When Pb_Ru at the ISF on the (111) plane in ruthenium (Fm-3m, cubic) is calculated with r2SCAN (VASP) (remark: this method missed its lab check; the reference site may not be converged), the Δγ per 1% of sites (dilute random solution estimate) is 47.9 mJ/m². We ran r²SCAN on substitutional Cr solute on the Cu site at a coherent (111) twin boundary in copper (Fm-3m, cubic) (remark: this method missed its lab check) and found that its Δγ per 1% of sites (dilute random solution estimate) is -0.2 mJ/m².